First-principles data

formula; space group; case; theory; remark; result
carbon; Fd3̄m; S substitutional (S_C), charge -1, spin 1/2, about C2v symmetry, nucleus: C with 4 C at 1.53 to 1.58 Å, 2.67 Å from the atom with the most spin, mean of 2 alike; DD-PBE0 on HSE06 geometries; probably depends on the cell's size; "isotropic ¹³C hyperfine coupling constant 73.0 MHz; dipolar ¹³C hyperfine coupling constant T (A∥ = a_iso + 2T) 0.55 MHz; net spin within the atom's Voronoi cell 0.015 electrons"
entrance-channel complex of the gas-phase Ta(OH)₃F₂ + H₂O → Ta(OH)₄F + HF protolysis; -; calculated as a singlet; ωB97M-V//ωB97X-D3(BJ); not checked against measurements; H(298 K) − ΣH(free reactants, 298 K) -61.7 kJ/mol